Simulation summary

Q: What does r²SCAN+rVV10 give for a full inhibitor layer of acetic acid (bound by AcOH → C2H3O2* + ½ H2) on bare (110) face of tungsten (1.48 nm² cell, 7.4 molecules per nm²)?
A: The work function is 2.82 eV.

Task: estimate the transition-state theory on optB88-vdW//r²SCAN+rVV10 result for the reaction O-H* + MoO2Cl2 → O-MoO2Cl* + HCl at a full inhibitor layer of 3-hexyne (bound by hexyne + H* → C6H11*; 2.5 per nm²) on a-HfO2 (6.7 OH/nm²) (1.19 nm² cell, gas at 10 Pa) (remark: not checked against measurements; an unconfirmed saddle; one patch of a glass that a learned potential made; with estimated vibrations).
Answer: log10 of the net rate per site in s⁻¹, ignoring competing reactions (250 °C) -2.2, log10 of the net rate per site in s⁻¹, ignoring competing reactions (400 °C) -1.9 and log10 of the net rate per site in s⁻¹, ignoring competing reactions (550 °C) -1.7

Task: estimate the HSE result for defect complex of an oxygen vacancy and an added sulfur atom near the a-HfO2/a-InGa3Zn2O8 heterointerface (0.7 Å into the amorphous InGa3Zn2O8 from interface 1) (remark: one site in one model; this method missed its lab check).
Answer: isotropic S-33 hyperfine coupling of the atom with the most spin (charge state +1) 17.1 MHz

Task: estimate the optB88-vdW//rev-vdW-DF2 result for NiCp adsorbed on Al/Ni-terminated NiAl(110) precovered with 1.8 Ni(Cp) per nm² (1.64 nm² cell) (remark: the same calculation in rev-vdW-DF2 missed its lab check on clean surfaces).
Answer: formation energy (against Ni(s), CH4(g) and H2(g)) 4.97 eV

Task: estimate the ωB97M-V/SMD//B3LYP-D4 with 12 explicit outer waters result for C2H3N3 in water (singlet, protonated at ring N; ligand, in any protonation state: 1,2,4-triazole).
Answer: mean total intrinsic atomic orbital charge on the outer waters -0.10 e

Q: What does HSE give for Cl on O's site in amorphous InGaZnO4 (cooled at 270 K/ps) (mean over sites) (remark: a learned potential made the glass; not checked against measurements; the sites that gave a value needn't be typical)?
A: The reaction energy of filling the O vacancy (negative if favourable) (from ½Cl2, charge 0 when empty and +1 when filled, Fermi level at the conduction band minimum) is -1.72 eV and the reaction energy of filling the O vacancy (negative if favourable) (from ½Cl2, charge +2 when empty and +1 when filled, Fermi level at the conduction band minimum) is -1.93 eV.

Task: estimate the LAK on r²SCAN geometries result for an In atom (bonded to 6 O; 3.89 Å from the defect) at an O vacancy holding one H (charge -1; as H on metal; the missing O was bonded to 2 In and 2 Ga; nearest metals Ga at 2.0 Å, In at 2.2 Å, In at 2.4 Å, Ga at 2.5 Å and Ga at 3.3 Å) in amorphous indium-gallium oxide (3:1 In:Ga) (remark: such values missed their lab check, which had only other elements; a learned potential made the glass; it may ionize in a larger cell; metals trap two of the electrons, and in HSE06 such forms are almost never as stable as charge +1; includes a lasting rearrangement of the glass).
Answer: quadrupole coupling C_Q of ¹¹⁵In 128 MHz

Task: estimate the PBEsol ΔSCF on r²SCAN+rVV10 geometries result for an S atom (bonded to 2 H, and to 2 Rh of the surface) of intact adsorbed H2S on adsorbate-free Rh (111) facet (coverage 1.01 per nm²) (remark: not checked against measurements; at best metastable, as a reacted form is lower).
Answer: core-level S 2p3/2 binding-energy shift (relative to S bonded to 2 H in gaseous H2S, after adding the adsorbate-free surface's work function) -0.78 eV

Task: estimate the HSE06 ΔSCF on r²SCAN+rVV10 geometries result for an N atom (in a molecule with no bond to the surface; bonded to 2 H and N; accepting an H bond from O; one of 2 alike) of intact adsorbed N2H4 on α-cristobalite SiO2(101) with 4.9 single silanols per nm² (coverage 0.61 per nm²) (remark: not checked against measurements).
Answer: core-level N 1s binding-energy shift (relative to N bonded to 2 H and N in gaseous N2H4) 0.77 eV

Task: estimate the r²SCAN ΔSCF on r²SCAN+rVV10 geometries result for a surface Ni atom (bonded to 4 Si, and to Cl and Hf of the adsorbate; 0.3 Å above the adsorbate-free surface's top heavy atom) beside intact adsorbed HfCl4 on bare, unpassivated NiSi(010) (space group No. 62, Pnma setting, b shortest) (coverage 0.89 per nm²) (remark: its lab check passed, but had no case like this; the thin slab distorts; the surface is metastable, as it has a lower form; its calibration, in a metal, may not carry over).
Answer: core-level Ni 2p3/2 binding energy (from the Fermi level, calibrated to one measured line) 853.01 eV

Task: estimate the r²SCAN-D4//ωB97X-D3(BJ) result for the reaction TaF2(OH)(g) + e⁻ → TaF(OH)⁺(g) + F⁻(g) + e⁻ (remark: not checked against measurements).
Answer: thermochemical threshold energy at 0 K 10.54 eV

Task: estimate the HSE06 + Boltzmann transport with a constant relaxation time result for IrTe2 (P-3m1) (r2SCAN structure) (remark: the same calculation in r2SCAN missed its lab check on Hall coefficients for a constant mean free path; without dispersion, so weakly bound layers or chains may lie too far apart; the mean Hall coefficient's sign depends on the scattering that is assumed).
Answer: ordinary weak-field Hall coefficient at 295 K (negative if electron-like) (field along a) -0.071 ×10⁻¹⁰ m³/C, ordinary weak-field Hall coefficient at 295 K (negative if electron-like) (field along c) 0.906 ×10⁻¹⁰ m³/C and ordinary weak-field Hall coefficient at 295 K (negative if electron-like) (averaged over directions) 0.255 ×10⁻¹⁰ m³/C

Q: What does ωB97M-V//ωB97X-D3(BJ) give for gaseous BMe2(PH3) (name: dimethyl(phosphine)boron) (remark: not checked against measurements)?
A: The vertical ionization energy is 5.94 eV, the adiabatic ionization energy is 5.46 eV, the adiabatic electron affinity is 0.43 eV and the anion vertical detachment energy is 2.31 eV.

Q: What does ωB97M(2) with measured sublimation enthalpies and rev-vdW-DF2's formation energy of the solid give for the deposition of TiSi2(s) from TiCl4(g) and 4/3 Si3H8(g), releasing 2 SiCl2(g) and 16/3 H2(g) (remark: the same calculation in ωB97M-V missed its lab check)?
A: The reaction enthalpy at 298 K is 1.52 eV.

Q: What does PBE0-D3(BJ)//ωB97X-D3(BJ) give for the formation of PtH(CH2CHCH2)2I from Pt(CH2CHCH2)2 and HI by gas-phase oxidative addition (remark: the same calculation in ωB97M-V missed its lab check on transition metals' reaction enthalpies; a species has a lower, rearranged form)?
A: The reaction enthalpy at 298 K is -32.0 kJ/mol.

Task: estimate the r²SCAN result for an O atom (bonded to 2 In and 1 Zn; to 2 In and 2 Zn without the defect; 2.35 Å from the defect) at an O vacancy (charge 0; the missing O was bonded to 2 In and 2 Zn; nearest metals In at 2.1 Å, Zn at 2.1 Å, Zn at 2.6 Å, In at 3.2 Å and In at 3.5 Å) in amorphous In-Ga-Zn oxide (In:Ga:Zn = 4:2:3) (remark: not checked against measurements; a learned potential made the glass; it may ionize in a larger cell; includes a lasting rearrangement of the glass; with the core hole its sign may differ).
Answer: initial-state O 1s binding-energy shift (relative to its element's mean in the defect-free film) -0.23 eV and initial-state O 1s binding-energy shift (relative to the same atom without the defect) 0.35 eV

Task: estimate the r²SCAN result for an In atom (bonded to 4 O at 2.04 to 2.21 Å) in amorphous In-Zn oxide (In:Zn = 1:1) (defect-free, quenched sample 1) (remark: such values missed their lab check, which had only other elements; a learned potential made the glass).
Answer: quadrupole coupling C_Q of ¹¹⁵In -305 MHz and field-gradient asymmetry η 0.78

Q: What does HISS give for a vacancy of Si in beta-Si3N4 (P63/m) (net spin 1 μB at charge -1 and 0 μB at charge -2) (remark: such values missed their lab check)?
A: The relaxation energy (charge -1, from the geometry of charge -2) is 1.00 eV, the Huang Rhys factor (charge -1, from the geometry of charge -2) is 15, the effective phonon energy (charge -1, along the -1/-2 configuration coordinate) is 60 meV, the relaxation energy (charge -2, from the geometry of charge -1) is 1.11 eV, the Huang Rhys factor (charge -2, from the geometry of charge -1) is 16 and the effective phonon energy (charge -2, along the -1/-2 configuration coordinate) is 61 meV.

Q: What does DFT-LDA give for wurtzite Ga0.75Sc0.25N with B on 2.08% of the cation sites (stress-free, one quasi-random Ga35Sc12BN48 cell, uniform polarization reversal through the layered hexagonal structure) (remark: the same calculation in r2SCAN+rVV10 missed its lab check; real films switch at far lower fields)?
A: The intrinsic coercive field from the path's steepest slope (forward) is 23.7 MV/cm and the intrinsic coercive field from the path's steepest slope (backward) is 23.8 MV/cm.

Q: What does rev-vdW-DF2 give for the CCHCHCHC adsorbate on a Mo/Si-terminated (110) slab of tetragonal MoSi2?
A: The net Bader charge on the adsorbate is -3.32 e, the work function change on adsorption (one adsorbate per 1.25 nm²) is -0.09 eV and the highest harmonic wavenumber of the adsorbate is 3035 cm-1.

Task: estimate the r²SCAN+rVV10 result for the removal of one surface atom as NH3(g) on bare TiN(100) following hydrogen adsorption, 16.8 × 10¹⁴ cm⁻² H added (0.71 nm² cell) (remark: not checked against measurements; a rebuilt layer, which a real surface needn't reach; an upper bound).
Answer: removal energy (at the easiest site found, with any ligands taken from the surface) 1.54 eV

Task: estimate the rev-vdW-DF2//r²SCAN+rVV10 result for AlMe3 adsorbed on fluorinated rutile SnO2(110), with 4.7 terminal F and 4.7 bridging F per nm² (coverage 0.78 per nm², reacted: its Al on 2 F, rearranged, and in the adsorbate 1 Al-C bond opened and 1 C-C bond formed) (remark: not checked against measurements; electrons probably enter the slab's conduction band, so it's sensitive to the cell and method; depends on the slab's thickness; counts from the monomer, though the vapour can be largely dimers).
Answer: reactive adsorption energy from the gas (negative if exothermic) -4.37 eV

Q: What does transition-state theory on r²SCAN+rVV10 give for the etch step (*Ge)2(*GeH)GeH + HF(g) + H2O(g) → (*Ge)2(*GeH)GeF + H2(g) + H2O(g) (HF replacing H, with H2O as the proton's relay) on Ge(100)-(2×1), with one H on each dimer atom (1.28 nm² cell) (remark: this method missed its lab check on barriers)?
A: The log10 of the rate constant of crossing the barrier in s⁻¹ (from the adsorbed state, 25 °C) is -10.3, the log10 of the rate constant of crossing the barrier in s⁻¹ (from the adsorbed state, 250 °C) is -0.7 and the log10 of the rate constant of crossing the barrier in s⁻¹ (from the adsorbed state, 600 °C) is 4.4.

Q: What does PBE0-D3(BJ)//ωB97X-D3(BJ) give for the gas-phase abstraction SiH2(CH3)2 + OH → SiH2(CH2)(CH3) + H2O?
A: The reaction enthalpy at 298 K is -66.4 kJ/mol.

Q: What does RPBE on rescaled r²SCAN geometries give for hydrogen hopping between interstitial positions in palladium (Fm-3m, no. 225) (remark: the same calculation in r2SCAN missed its lab check on activation energies; run without spin, though r2SCAN would give the crystal moments)?
A: The migration barrier for diffusion in three dimensions (without zero-point energy) is 0.13 eV and the migration barrier for diffusion in three dimensions (with zero-point energy from r2SCAN) is 0.24 eV.

Q: What does RPBE//r²SCAN+rVV10 give for the etch step (*Si)2SiH2 + H(g) → (*Si)SiH3 + *Si• (H• breaking the Si-Si back bond; once the site has reacted with 1 H2) on hydrogen-passivated Si0.5Ge0.5(100)-2×1 surface with a single H bonded to every dimer atom (at a site with one Si that starts bonded to H at 1.49, H at 1.49, Si at 2.35 and Si at 2.35 Å, whose 2.35 Å bond breaks, 1.22 nm² cell) (remark: not checked against measurements; one random arrangement of the alloy)?
A: The reaction energy (from the separated reactants to the product) is -0.99 eV.

Task: estimate the r²SCAN result for a free-standing 1.09 nm thick (110) film of Ir (Fm-3m) (8 atomic layers, with 9.5 O atoms/nm² adsorbed in an ordered layer on the top face).
Answer: density of states at the Fermi level (per atom of the conductor) 1.18 states/(eV atom)

Q: What does rev-vdW-DF2//r²SCAN+rVV10 give for C2H2 on the Si(100)-(2×1):H surface, one H on every dimer atom (coverage 0.85 per nm², intact) (remark: not checked against measurements; at best metastable, as a reacted form is lower in r2SCAN+rVV10)?
A: The adsorption energy (negative if bound) is -0.14 eV.

Task: estimate the rev-vdW-DF2 result for H2S adsorbed on a bare TiC(100) slab (coverage 0.82 per nm², intact) (remark: at best metastable, as a reacted form is lower in r2SCAN+rVV10).
Answer: shortest bond from adsorbate S to surface Ti 2.72 Å

Q: What does HSE06 on r²SCAN geometries give for the nearest metal to an H on metal at interstitial H (charge -1) in amorphous Ga-Zn oxide (Ga:Zn = 2:1) (remark: such values missed their lab check; a learned potential made the glass; most sites include a lasting rearrangement of the glass; most sites probably have a lower form)?
A: The size of the quadrupole coupling C_Q of ⁷¹Ga (mean over 4 sites where that is Ga) is 15.8 MHz, the size of the quadrupole coupling C_Q of ⁷¹Ga (lowest of 4 sites where that is Ga) is 10.1 MHz, the size of the quadrupole coupling C_Q of ⁷¹Ga (highest of 4 sites where that is Ga) is 27.6 MHz and the scatter (1σ) of the size of the quadrupole coupling C_Q of ⁷¹Ga (over 4 sites where that is Ga) is 8.0 MHz.

Task: estimate the HSE06 on r²SCAN+rVV10 geometries result for a free-standing (111) film of 4 cation layers cut from polar orthorhombic (Pca21) Hf0.5Zr0.5O2 (polar axis c, Hf and Zr in alternate planes, bare) (remark: not checked against measurements).
Answer: energy of the crystal that it was cut from relative to the bulk monoclinic (P21/c) phase 66.5 meV per cation and vacuum level at the polarization's positive face minus that at its negative face -1.62 eV

Task: estimate the PBEsol on rescaled r²SCAN geometries result for a self-supporting film (orientation (10-10), thickness 0.23 nm) of ruthenium (P63/mmc, no. 194) (2 atomic layers, both faces Ru-terminated and cut 0.78 Å above the next layer, 300 K, current along [1-210]) (remark: not checked against measurements; the relaxation wasn't fully converged).
Answer: ballistic conductance per width (Fermi level shifted by -0.2 eV) 6.86 G₀/nm, ballistic conductance per width (Fermi level shifted by -0.1 eV) 7.00 G₀/nm, ballistic conductance per width (Fermi level shifted by +0.1 eV) 7.02 G₀/nm and ballistic conductance per width (Fermi level shifted by +0.2 eV) 7.05 G₀/nm